Computed values

With r2SCAN, we obtain for an O atom (bonded to 4 Zn; 3.90 Å from the defect) at interstitial H (charge -1; as H on metal; nearest metals Zn at 1.7 Å, Zn at 1.7 Å, Zn at 2.6 Å, Zn at 2.7 Å and Zn at 2.9 Å) in a-InZnO (In:Zn = 1:2) (remark: such values missed their lab check; a learned potential made the glass; usually not the lowest form at this charge; includes a lasting rearrangement of the glass) a NQCC C_Q for ¹⁷O of 1.11 MHz and an asymmetry parameter η of the electric field gradient tensor of 0.15.
With HSE06 on r²SCAN geometries, we obtain for an O atom (bonded to 1 Ga and 2 Zn at 1.82 to 1.95 Å) in a-GaZnO (Ga:Zn = 1:2) (defect-free, quenched sample 3) (remark: such values missed their lab check; a learned potential made the glass) a NQCC C_Q for ¹⁷O of 5.58 MHz.
Calculations on an O atom (bonded to 2 In and 2 Ga; 2.33 Å from the defect) at interstitial H (charge +1; as a hydroxyl; nearest metals Ga at 2.5 Å, Ga at 2.5 Å, Ga at 2.8 Å, Ga at 2.8 Å and In at 3.0 Å) in amorphous In-Ga-Zn oxide (In:Ga:Zn = 1:4:1) with HSE06 on r²SCAN geometries (remark: such values missed their lab check; a learned potential made the glass) yield a NQCC C_Q for ¹⁷O of 2.66 MHz.
With HSE06 on r²SCAN geometries, we obtain for an O atom (bonded to 2 In and 1 Zn at 1.92 to 2.13 Å) in amorphous In-Zn oxide (In:Zn = 1:1) (defect-free, quenched sample 7) (remark: such values missed their lab check; a learned potential made the glass) a NQCC C_Q for ¹⁷O of 5.54 MHz.
With HSE06 on r²SCAN geometries, we obtain for an O atom (bonded to 1 In and 2 Zn at 1.82 to 2.12 Å) in amorphous phase of In-Ga-Zn-O with 1:3:2 cation stoichiometry (defect-free, quenched sample 8) (remark: such values missed their lab check; a learned potential made the glass) a NQCC C_Q for ¹⁷O of -2.61 MHz.
With HSE06 on r²SCAN geometries, we obtain for an O atom (bonded to 3 Ga; 3.27 Å from the defect) at an O vacancy holding one H (charge -1; as H on metal; the missing O was bonded to 2 Ga and 1 Zn; nearest metals Ga at 1.4 Å, Ga at 1.8 Å, Zn at 2.8 Å, Ga at 3.2 Å and Ga at 3.3 Å) in amorphous Ga-Zn oxide (Ga:Zn = 5:1) (remark: such values missed their lab check; a learned potential made the glass; metals trap two of the electrons) a NQCC C_Q for ¹⁷O of 4.56 MHz.
With HSE06 on r²SCAN geometries, we obtain for an O atom (bonded to 3 Ga; 3.33 Å from the defect) at an O vacancy (charge 0; the missing O was bonded to 3 Ga; nearest metals Ga at 1.6 Å, Ga at 2.0 Å, Ga at 2.1 Å, In at 3.3 Å and Ga at 3.4 Å) in amorphous In-Ga oxide (In:Ga = 1:2) (remark: such values missed their lab check; a learned potential made the glass; includes a lasting rearrangement of the glass) a NQCC C_Q for ¹⁷O of 6.44 MHz.
Calculations on an O atom (bonded to 2 In and 1 Ga at 1.85 to 2.12 Å) in amorphous phase of In-Ga-Zn-O with 3:1:1 cation stoichiometry (defect-free, quenched sample 6) with r2SCAN (remark: such values missed their lab check; a learned potential made the glass) yield a NQCC C_Q for ¹⁷O of 5.18 MHz and an asymmetry parameter η of the electric field gradient tensor of 0.57.
Calculations on an O atom (bonded to 2 In and 1 Ga; 3.38 Å from the defect) at an O vacancy with one H 2.5 Å away (charge -1; as H on metal; the missing O was bonded to 3 In; the metals nearest to the vacant site are In at 1.6 Å, In at 1.9 Å, In at 2.2 Å, Ga at 3.2 Å and In at 3.5 Å) in a-InGaO (In:Ga = 1:1) with r2SCAN (remark: such values missed their lab check; a learned potential made the glass; metals trap two of the electrons, and in HSE06 such forms are almost never as stable as charge +1) yield a NQCC C_Q for ¹⁷O of 3.47 MHz and an asymmetry parameter η of the electric field gradient tensor of 0.45.
With r2SCAN, we obtain for an O atom (bonded to 1 Ga and 2 Zn; to 1 Ga and 3 Zn without the defect; 3.07 Å from the defect) at an O vacancy (charge +2; the missing O was bonded to 1 Ga and 3 Zn; nearest metals Ga at 2.2 Å, Zn at 2.7 Å, Zn at 2.8 Å, Zn at 2.8 Å and Zn at 3.1 Å) in amorphous Ga-Zn oxide (Ga:Zn = 1:1) (remark: such values missed their lab check; a learned potential made the glass; includes a lasting rearrangement of the glass) a NQCC C_Q for ¹⁷O of 4.11 MHz and an asymmetry parameter η of the electric field gradient tensor of 0.41.
With r2SCAN, we obtain for an O atom (bonded to 4 In; 3.30 Å from the defect) at interstitial H (charge -1; as H on metal; nearest metals In at 1.9 Å, In at 2.0 Å, In at 2.8 Å, In at 3.3 Å and In at 3.6 Å) in amorphous form of In2O3 (remark: such values missed their lab check; a learned potential made the glass; usually not the lowest form at this charge) a NQCC C_Q for ¹⁷O of 2.48 MHz and an asymmetry parameter η of the electric field gradient tensor of 0.54.
Calculations on an O atom (bonded to 3 Ga at 1.85 to 1.93 Å) (the higher in coupling of 2 such) in a-InGaO (In:Ga = 1:5) (defect-free, quenched sample 8) with r2SCAN (remark: such values missed their lab check; a learned potential made the glass) yield a NQCC C_Q for ¹⁷O of 5.98 MHz and an asymmetry parameter η of the electric field gradient tensor of 0.20.
Calculations on an O atom (bonded to 3 Ga; 2.42 Å from the defect) at an O vacancy (charge +2; the missing O was bonded to 3 Ga; nearest metals Ga at 1.6 Å, Ga at 2.1 Å, Ga at 2.2 Å, Ga at 3.1 Å and Ga at 3.3 Å) in amorphous Ga2O3 with LAK on r²SCAN geometries (remark: such values missed their lab check; a learned potential made the glass; includes a lasting rearrangement of the glass) yield a NQCC C_Q for ¹⁷O of 5.26 MHz.
Calculations on an O atom (bonded to 4 In; 2.73 Å from the defect) at interstitial H (charge -1; as H on metal; nearest metals In at 1.8 Å, In at 2.1 Å, Ga at 2.7 Å, Ga at 2.8 Å and In at 3.2 Å) in amorphous phase of In-Ga-Zn-O with 2:3:1 cation stoichiometry with LAK on r²SCAN geometries (remark: such values missed their lab check; a learned potential made the glass; the structure isn't a minimum in HSE06; usually not the lowest form at this charge; includes a lasting rearrangement of the glass) yield a NQCC C_Q for ¹⁷O of 1.17 MHz.
Calculations on an O atom (bonded to 3 In and 1 Zn; 2.83 Å from the defect) at interstitial H (charge +1; as a hydroxyl; nearest metals Zn at 2.4 Å, In at 2.5 Å, In at 2.6 Å, In at 2.7 Å and In at 3.0 Å) in amorphous phase of In-Ga-Zn-O with 5:1:6 cation stoichiometry with HSE06 on r²SCAN geometries (remark: such values missed their lab check; a learned potential made the glass; the structure isn't a minimum in HSE06) yield a NQCC C_Q for ¹⁷O of -1.98 MHz.
With HSE06 on r²SCAN geometries, we obtain for an O atom (bonded to 1 In and 3 Zn at 1.95 to 2.08 Å) in amorphous In-Ga-Zn oxide (In:Ga:Zn = 1:1:4) (defect-free, quenched sample 5) (remark: such values missed their lab check; a learned potential made the glass) a NQCC C_Q for ¹⁷O of -2.35 MHz.
With LAK on r²SCAN geometries, we obtain for an O atom (bonded to 2 Ga and 1 Zn; 3.23 Å from the defect) at interstitial H (charge -1; as a hydroxyl; nearest metals Zn at 2.5 Å, Ga at 2.5 Å, Ga at 2.6 Å, Zn at 2.9 Å and Ga at 3.1 Å) in amorphous phase of In-Ga-Zn-O with 1:2:1 cation stoichiometry (remark: such values missed their lab check; a learned potential made the glass; it may ionize in a larger cell; metals trap two of the electrons, and in HSE06 such forms are almost never as stable as charge +1; includes a lasting rearrangement of the glass) a NQCC C_Q for ¹⁷O of 4.59 MHz.
Calculations on an O atom (bonded to 1 In, 1 Ga and 1 Zn; to 1 In, 1 Ga and 2 Zn without the defect; 3.46 Å from the defect) at an O vacancy (charge +2; the missing O was bonded to 1 In and 2 Ga; nearest metals Ga at 1.8 Å, In at 2.4 Å, Ga at 2.7 Å, Ga at 3.2 Å and In at 3.6 Å) in amorphous phase of In-Ga-Zn-O with 1:1:2 cation stoichiometry with r2SCAN (remark: such values missed their lab check; a learned potential made the glass) yield a NQCC C_Q for ¹⁷O of 5.41 MHz and an asymmetry parameter η of the electric field gradient tensor of 0.27.
With r2SCAN, we obtain for an O atom (bonded to 4 Zn; 3.44 Å from the defect) at an O vacancy holding two H (charge +2; as one H on metal and a hydroxyl; the missing O was bonded to 4 Zn; nearest metals Zn at 1.9 Å, Zn at 2.0 Å, Zn at 2.4 Å, Zn at 2.7 Å and Zn at 3.5 Å) in a-GaZnO (Ga:Zn = 1:5) (remark: such values missed their lab check; a learned potential made the glass) a NQCC C_Q for ¹⁷O of -2.56 MHz and an asymmetry parameter η of the electric field gradient tensor of 0.39.
Calculations on an O atom (bonded to 2 Ga and 1 Zn; 2.91 Å from the defect) at an O vacancy (charge 0; the missing O was bonded to 3 Ga; nearest metals Ga at 1.6 Å, Ga at 1.7 Å, Zn at 3.4 Å, Zn at 3.4 Å and Ga at 3.5 Å) in a-GaZnO (Ga:Zn = 2:1) with HSE06 on r²SCAN geometries (remark: such values missed their lab check; a learned potential made the glass; includes a lasting rearrangement of the glass) yield a NQCC C_Q for ¹⁷O of -4.92 MHz.
With HSE06 on r²SCAN geometries, we obtain for an O atom (of a hydroxyl; neighbours In at 2.18 Å (which has 6 O), In at 2.25 Å (6 O); H at 0.967 Å; 0.97 Å from the defect) at interstitial H (charge +1; as a hydroxyl; nearest metals In at 2.7 Å, In at 2.8 Å, In at 3.0 Å, Ga at 3.2 Å and Ga at 3.3 Å) in amorphous InGaZnO4 of low density (5.53 g/cm³) (remark: such values missed their lab check; a learned potential made the glass; includes a lasting rearrangement of the glass) a NQCC C_Q for ¹⁷O of -6.91 MHz and an asymmetry parameter η of the electric field gradient tensor of 0.47.
With r2SCAN, we obtain for an O atom (bonded to 2 In and 1 Ga at 1.87 to 2.18 Å) in amorphous In-Ga oxide (In:Ga = 3:1) (defect-free, quenched sample 5) (remark: such values missed their lab check; a learned potential made the glass) a NQCC C_Q for ¹⁷O of 4.78 MHz and an asymmetry parameter η of the electric field gradient tensor of 0.11.
Calculations on an O atom (bonded to 4 In; to 3 In without the defect; 3.92 Å from the defect) at an O vacancy (charge +2; the missing O was bonded to 3 In and 1 Ga; nearest metals Ga at 1.8 Å, In at 2.1 Å, In at 2.1 Å, In at 2.6 Å and Ga at 3.8 Å) in a-InGaO (In:Ga = 2:1) with LAK on r²SCAN geometries (remark: such values missed their lab check; a learned potential made the glass; includes a lasting rearrangement of the glass) yield a NQCC C_Q for ¹⁷O of 2.80 MHz.
With LAK on r²SCAN geometries, we obtain for an O atom (of a hydroxyl; neighbours Zn at 2.04 Å (which has 4 O), Zn at 2.13 Å (4 O), Zn at 2.17 Å (5 O); H at 0.975 Å; 0.97 Å from the defect) at interstitial H (charge +1; as a hydroxyl; nearest metals Zn at 2.4 Å, Zn at 2.4 Å, Zn at 2.5 Å, Zn at 2.8 Å and Zn at 2.8 Å) in a-InZnO (In:Zn = 1:5) (remark: such values missed their lab check; a learned potential made the glass) a NQCC C_Q for ¹⁷O of -6.10 MHz and an asymmetry parameter η of the electric field gradient tensor of 0.33.
Calculations on an O atom (bonded to 3 In and 1 Zn; 3.37 Å from the defect) at an O vacancy holding one H (charge +1; as H on metal; the missing O was bonded to 4 In; nearest metals In at 2.0 Å, In at 2.5 Å, In at 2.6 Å, In at 3.4 Å and In at 4.2 Å) in amorphous phase of In-Ga-Zn-O with 10:1:1 cation stoichiometry with r2SCAN (remark: such values missed their lab check; a learned potential made the glass) yield a NQCC C_Q for ¹⁷O of 4.85 MHz and an asymmetry parameter η of the electric field gradient tensor of 0.26.
Calculations on an O atom (bonded to 3 In; 2.86 Å from the defect) at interstitial H (charge -1; as a hydroxyl; nearest metals In at 2.6 Å, In at 2.6 Å, In at 2.7 Å, Zn at 2.9 Å and In at 2.9 Å) in a-InZnO (In:Zn = 5:1) with HSE06 on r²SCAN geometries (remark: such values missed their lab check; a learned potential made the glass; it may ionize in a larger cell; metals trap two of the electrons, and in HSE06 such forms are almost never as stable as charge +1; includes a lasting rearrangement of the glass) yield a NQCC C_Q for ¹⁷O of 4.47 MHz.
Calculations on an O atom (bonded to 1 In and 2 Ga; 3.59 Å from the defect) at interstitial H (charge -1; as a hydroxyl; nearest metals Zn at 2.4 Å, Ga at 2.4 Å, Ga at 2.5 Å, Ga at 2.7 Å and In at 2.9 Å) in amorphous phase of In-Ga-Zn-O with 3:2:1 cation stoichiometry with r2SCAN (remark: such values missed their lab check; a learned potential made the glass; metals trap two of the electrons, and in HSE06 such forms are almost never as stable as charge +1; includes a lasting rearrangement of the glass) yield a NQCC C_Q for ¹⁷O of 5.59 MHz and an asymmetry parameter η of the electric field gradient tensor of 0.19.
Calculations on an O atom (bonded to 1 In and 3 Zn; 3.82 Å from the defect) at interstitial H (charge +1; as a hydroxyl; nearest metals In at 2.5 Å, Ga at 2.5 Å, Zn at 2.9 Å, In at 2.9 Å and In at 3.1 Å) in amorphous phase of In-Ga-Zn-O with 5:1:3 cation stoichiometry with HSE06 on r²SCAN geometries (remark: such values missed their lab check; a learned potential made the glass; includes a lasting rearrangement of the glass) yield a NQCC C_Q for ¹⁷O of 3.74 MHz.